[r²SCAN] p(2×2)-reconstructed Si(100) slab (initially adsorbate-free, tilted dimers) with F added at a surface density of 6.8 nm⁻², recoil ejection of SiF from the surface, kick along the outward normal to the group SiF as a whole, which has 3 Si-Si bonds to the surface and whose Si lies 1.51 Å below the highest atom, 1.18 nm² cell at 0 K: mean length of its Si-Si bonds to the surface (before the kick) = 2.37 Å, Si-F bond length within the group (before the kick) = 1.61 Å, total Bader charge of the group before recoil = -0.03 e